First-principles data

[DFT (LDA)] cubic ZrNb (Pm-3m): average volume per atom = 19.1 Å^3/atom